First-principles data

formula, space group, functional, result
Pd2ZnAl4, P4/mmm, r2SCAN, absorption cross section per unit volume of a small sphere in water from 400 to 700 nm 15 μm²/μm³; absorption cross section per unit volume of a small sphere in water from 700 to 1350 nm 6.2 μm²/μm³
Ca2NiRuGe2, P-4m2, r2SCAN, orbital-resolved DOS at E_F for Ca 3d (eV⁻¹ per Ca atom) 0.52; orbital-resolved DOS at E_F for Ni 3d (eV⁻¹ per Ni atom) 0.39; orbital-resolved DOS at E_F for Ru 4d (eV⁻¹ per Ru atom) 0.78; orbital-resolved DOS at E_F for Ge 4s (eV⁻¹ per Ge atom) 0.033; orbital-resolved DOS at E_F for Ge 4p (eV⁻¹ per Ge atom) 0.35
Rb2TlAlF6, Fm-3m, HSE06, calculated minimum direct band gap 6.64 eV; calculated SOC-corrected band gap 6.14 eV; calculated spin-orbit-corrected direct band-gap energy 6.30 eV
YSc2Ir3, P4/mmm, r2SCAN, DOS(E_F) (with SOC) 0.29 per eV per atom; cohesive energy E_c including the spin-orbit interaction 6.20 eV per atom
Sc6GeSe2S3, C2/m, r2SCAN, bare conduction-electron plasma energy E_p 3.94 eV; lowest of the three principal unscreened plasma energies 3.77 eV; lowest volume plasmon energy E_p 18.74 eV; solar absorptance of an opaque sample 51 %; fraction of daylight transmitted by a 10-nm-thick film 50 %; hyperbolic window width 0.00 eV
AsS5F, P1, r²SCAN+rVV10 shifted to the HSE06 gap, refractive index at 589 nm nearly normal to the ab plane 2.26; refractive index for 589 nm light polarised at an angle of 47° to the b-axis 2.58; 589 nm refractive index along an indicatrix axis inclined at 36° to a 2.75
SrMgAl, Imma, r2SCAN, bulk modulus B 37 GPa
LaPtCuAl5, Imm2, r2SCAN, DOS at the Fermi level 0.31 per eV per atom